Simulation summary

## rubidium zinc tin telluride (Rb2ZnSnTe4) (I-42m), same cell size and shape as Rb2ZnGeTe4
HSE results
lowest optical phonon at the zone centre (negative if imaginary): 46.12 cm⁻¹

## lanthanum copper tin selenide (La3CuSnSe7) (P63), (0001) biaxial strain, ε_∥ = +2.4%, ε_⊥ = 0
mBEEF results
calculated smallest direct gap: 1.752 eV

## Al3GaNP3 (Pmm2)
PET-OMAD-S (machine-learned potential) results
bulk modulus: 99 GPa

## magnesium scandium nitride (MgSc2N) (R-3m)
HSE12s results
calculated band gap: 0.00 eV

## WPd3 (I4/mmm), +2% uniaxial strain along [110]
EAM (force field) results
volume: 15.8 Å³/atom

## SnHfO3 (R3m), -1.5% biaxial strain in the (0001) plane
LAK results
energy relative to the unstrained cell: 6.843 meV/atom
mean in-plane stress, positive in tension: -4.785 GPa

## HfNSbZr (P-6m2)
GGA-PBEsol results
volume: 16.7 Å³/atom

## Au4CuGa intermetallic (Cmmm)
GGA-PBEsol results
volume: 15.7 Å³/atom